Simulation summary

Crystal & Space group & System & Theory & Result \\
\hline
CaCdF$_{4}$ & #123 & -0.8% biaxial strain in the (100) plane & DFT-PBE & hole conductivity effective mass (directional harmonic mean) 2.024 m₀; ΔE vs. the undeformed cell 1.007 meV/atom; mean in-plane stress (negative in compression) -1.025 GPa \\
WMoSe2Te2 & P-6m2 & - & DFT (LDA) & hole conductivity effective mass (directional harmonic mean) 0.586 m₀ \\